First-principles data

At the HSE06+SOC level, n-type conduction in AgBiOS in P4/nmm, No. 129 shows a thermopower at 300 K for a doping level of 1e+18 cm⁻³ of -333 μV/K, a thermopower at 300 K for a doping level of 1e+19 cm⁻³ of -152 μV/K and a thermopower at 300 K for a doping level of 1e+20 cm⁻³ of -52 μV/K.

According to HSE06+SOC, p-type transport in CuAu-ordered CuInTe2 in P-4m2, No. 115 has a thermopower at 300 K for a doping level of 1e+18 cm⁻³ of 417 μV/K, a thermopower at 300 K for a doping level of 1e+19 cm⁻³ of 235 μV/K, a thermopower at 300 K for a doping level of 1e+20 cm⁻³ of 91 μV/K and a thermopower at 300 K for a doping level of 1e+21 cm⁻³ of 28 μV/K.